DD-r2SCANH with spin-orbit coupling run on monoclinic La1 O24 Sb2 W4 Y5 in P2 finished: DD-r2SCANH minimum direct gap minus fundamental gap = 0.00 eV
r2SCANh run on Cu8HgCd15In7BS32 in P1 finished: density ρ = 4.83 g cm⁻³
r2SCAN+rVV10 run on PdO2 in Pnnm finished: modulus of elasticity in shear = 53 GPa, modulus of elasticity = 135 GPa
r2SCAN meta-GGA run on Nd2Be2O5 in C2/c finished: STH binding energy = 0.89 eV, self-trapped hole (STH) level above Ev = 2.46 eV
r2SCAN meta-GGA run on monoclinic Al1 Ir2 in P2/m finished: total magnetic moment per atom = 0.00 μB/atom
r2SCAN meta-GGA run on orthorhombic Li2 O8 Pt1 Ti2 Zn1 in P212121 finished: E_form = -2.32 eV/atom
r2SCAN meta-GGA run on cubic In1 Ir1 Sn1 in F-43m finished: density ρ = 11.07 g cm⁻³, energy above the convex hull of competing phases = -2 meV/atom, atomization energy per atom = 4.55 eV/atom, density of states at the Fermi level = 0.50 per eV per atom
r2SCAN+rVV10 run on orthorhombic Ba4 Ca1 O8 Te1 in Cmmm finished: total magnetic moment per atom = 0.00 μB/atom
r2SCAN meta-GGA run on monoclinic Fe2 Pd5 Pt2 in C2/m finished: total magnetic moment per atom = 1.01 μB/atom
HSE06 hybrid DFT run on tetragonal As4 Be1 Si2 Zn1 in I-4 finished: calculated direct gap Eg^dir = 1.76 eV, calculated energy gap including spin-orbit interaction = 1.65 eV
r2SCAN meta-GGA run on LiTa3Ru4 in I4/mmm finished: total magnetic moment per atom = 0.00 μB/atom
r2SCAN+U+rVV10 run on monoclinic B2 Co9 O50 Si16 Ti3 in Cm finished: modulus of elasticity in shear = 35 GPa, modulus of elasticity = 89 GPa
r2SCAN meta-GGA run on LaYN2 in Pna21, (100) surface finished: surface formation energy = 1.09 J m-2
r2SCAN meta-GGA run on CaCo2Pt10Sn3 in P4/mmm finished: E_form = -0.42 eV/atom
r2SCAN meta-GGA run on tetragonal platinum manganese in P4/mmm finished: E_form = -0.76 eV/atom
r2SCAN meta-GGA run on monoclinic Al1 Ni10 V3 in C2/m finished: total magnetic moment per atom = 0.00 μB/atom